Calculated properties

formula & case & functional & ¹⁷O isotropic hyperfine coupling constant [MHz] & uniaxial hyperfine constant b of the oxygen-17 nucleus (A∥ = a + 2b) [MHz] & ¹⁷O quadrupole coupling constant [MHz] & site spin magnetisation (Voronoi-cell integration) [electrons] \\
\hline
baddeleyite-type hafnia & Os_Hf, charge +3, spin 1/2, about C1 symmetry, nucleus: O with 1 Os at 1.95 Å and 3 Hf at 2.23 to 2.37 Å, 1.95 Å from the atom with the most spin & PBEsol on HSE06 geometries & -1.63 & -8.50 & -5.44 & 0.050 \\